crystal	case	theory	remark	result
shorted MIM capacitor with Pt(110) electrodes and a tetragonal (P42/nmc) Hf0.5Zr0.5O2(100) dielectric	8 cation planes thick, ordered alloy, clamped to the polar phase's lattice, pseudocubic indices, fourfold axis in the plane along the polar phase's long axis, fcc Pt strained to fit the film, abrupt single-domain model, planes counted from an interface, mean of both sides	r2SCAN+rVV10	not checked against measurements; the electrode is strained by up to 5.7%; an electrode reconstructed	N(EF) in cation plane 1 0.0365 per eV per cation; N(EF) in cation plane 2 0.00265 per eV per cation; N(EF) in cation plane 3 0.000225 per eV per cation; N(EF) in cation plane 4 2.25e-05 per eV per cation
Ga-site Mg with added H close to the a-SiO2/a-InGaZnO4 interface	a-InGaZnO4 side of interface 1, d = 2.7 Å	HSE	one site in one model; not checked against measurements	binding energy with respect to atomic H (positive = exothermic binding), q = +1 → +1 4.07 eV; binding energy with respect to atomic H (positive = exothermic binding), q = 0 → 0 5.01 eV; binding energy of H relative to a free H atom (positive if bound), Fermi level at the VBM of amorphous InGaZnO4 5.21 eV; energy gain on capture of a free H atom (positive if bound), Fermi level at the centre of the a-InGaZnO4 gap 4.70 eV; binding energy with respect to atomic H (positive = exothermic binding) at EF = EC of amorphous InGaZnO4 3.39 eV
germanium	Bi-P pair (BiGe–PGe), at the measured lattice, charge +1, spin 1/2, about Cs symmetry, nucleus: Ge with 4 Ge at 2.43 to 2.44 Å, 3.76 Å from the atom with the most spin, mean of 2 alike	PBEsol on HSE06 geometries	this charge is never the stable one; rough, as it's sensitive to the k-mesh; the isotropic part lacks core polarization	⁷³Ge Fermi contact hyperfine interaction -11.9 MHz; b(⁷³Ge) (hyperfine tensor with A∥ = a + 2b) -0.22 MHz
single CH-for-S substitution in freestanding 1L GaS	-	r2SCAN+rVV10 with spin–orbit coupling	such values missed their lab check	(0/1+) level relative to the valence band maximum 0.13 eV; (0/1+) level's depth below the conduction band minimum 2.67 eV; (+1/0) transition level referenced to vacuum -6.36 eV; (1-/0) level relative to the valence band maximum 0.68 eV; (1-/0) level's depth below the conduction band minimum 2.12 eV; (0/-1) transition level referenced to vacuum -5.81 eV
amorphous ternary oxide containing indium and zinc in a mole ratio of 1 to 1	Zn atom (bonded to 3 O; to 4 O without the defect; 1.65 Å from the defect) at an O vacancy (charge 0; the missing O was bonded to 1 In and 2 Zn; nearest metals Zn at 1.7 Å, In at 1.8 Å, Zn at 2.3 Å, Zn at 3.4 Å and Zn at 3.5 Å)	r²SCAN	not checked against measurements; a learned potential made the glass; the structure isn't a minimum in HSE06; with the core hole its sign may differ	initial-state Zn 1s binding energy relative to the average for zinc in the defect-free film 0.47 eV; initial-state Zn 1s core-level binding energy shift relative to the same atom in the defect-free structure 0.77 eV
amorphous ternary oxide containing indium and gallium in a mole ratio of 1 to 1	In atom (bonded to 6 O; to 7 O without the defect; 2.21 Å from the defect) at an O vacancy (charge 0; the missing O was bonded to 2 In and 2 Ga; nearest metals Ga at 1.3 Å, In at 1.9 Å, In at 2.2 Å, Ga at 2.6 Å and Ga at 3.6 Å)	r²SCAN	such values missed their lab check, which had only other elements; a learned potential made the glass	¹¹⁵In quadrupole coupling C_Q (eQV_zz/h) -66 MHz; electric-field-gradient (EFG) asymmetry η 0.60
complexation reaction [Ga(H2O)6]³⁺ + C7H4O3²⁻ = [Ga(C7H4O3)(H2O)4]⁺ + 2 H2O in water	ligand, in any protonation state: salicylate	ωB97M-V/C-PCM//B3LYP-D4 with no outer waters	the same calculation in ωB97M-V/SMD missed its lab check	log₁₀ K_bind (25 °C) 49.3
Al on Ge's site in free-standing monolayer GeSe (puckered)	-	HSE	not checked against measurements	formation energy when neutral (from fcc Al and diamond-structure Ge) -0.60 eV